Q: What does PBEsol on r²SCAN+rVV10 geometries give for a free-standing (112) film of 8 cation layers cut from tetragonal (P42/nmc) HfO2 (indexed on a 3.6 × 3.6 × 5.2 Å cell, with 1 NH3 taken up on each face per 36 Å² cell) (remark: not checked against measurements; the bare film is only metastable; it may have no barrier to the lower form; only metastable)?
A: The adsorption energy per NH3 relative to the bare film (negative if favorable) is -1.756 eV.

Q: What does r²SCAN molecular dynamics give for one impact of a neutral 50 eV Ar atom on bare Ge(100) p(2x2) slab with tilted dimers (impinging normally, impact parameters 0.78 Å (Ge, 3.0 Å below the top) and 1.28 Å (Ge, 4.4 Å below the top), slab 0 K, depth below the host's uppermost atom, negative if above) (remark: one trajectory, not a mean)?
A: The kinetic energy (KE) of the substrate atoms at a simulation time of 26.7 fs is 0.96 eV, the kinetic energy (KE) of the substrate atoms at a simulation time of 30 fs is 5.74 eV, the kinetic energy (KE) of the substrate atoms at a simulation time of 89.8 fs is 28.30 eV, the kinetic energy (KE) of the substrate atoms at a simulation time of 218.1 fs is 9.57 eV, the kinetic energy (KE) of the substrate atoms at a simulation time of 419.1 fs is 8.58 eV and the kinetic energy (KE) of the substrate atoms at a simulation time of 608.1 fs is 8.98 eV.

Q: What does BEEF-vdW on rescaled rev-vdW-DF2 geometries give for subsurface interstitial H under the Ru(10-11) surface (1.5 H atoms/nm², most stable site up to 2.15 Å deep) (remark: the same calculation in rev-vdW-DF2 missed its lab check on pure metals)?
A: The hydrogen absorption energy E_abs referenced to gas-phase 1/2 H2 (negative values are exothermic) is 0.59 eV and the relative energy vs. surface H is 1.02 eV.

Task: estimate the harmonic transition-state theory on optB88-vdW//rev-vdW-DF2 result for the reaction SiCl2CH3* → CH3* + SiCl2* on W(110) (remark: the same calculation in rev-vdW-DF2 missed its lab check on barriers; only an estimate, as no saddle converged; further bonds break past the saddle).
Answer: log10 k_f(200 °C) in s⁻¹ 2.1, log10 k_f(300 °C) in s⁻¹ 4.1, log10 k_f(400 °C) in s⁻¹ 5.4 and log10 of the reverse rate constant in s⁻¹ at 300 °C, per site at unit coverages 4.7